Simulation summary

A surface Ir atom (bonded to O and 9 Ir, and to Hf of the adsorbate; 1.3 Å below the adsorbate-free surface's top heavy atom) beside reacted HfI4 (split into HfI3 (on Ir and O) and I (on Ir)) on 0.25 ML O(fcc)/Ir(111)-(2×2) (surface coverage 0.98 nm⁻²) was studied in r2SCAN on r2SCAN+rVV10 geometries (remark: other products may be lower), where its initial-state Bader charge of Ir (no core hole) equals -0.01 e and its Q_Bader of Ir (final state, incl. core-hole charge) equals -0.15 e.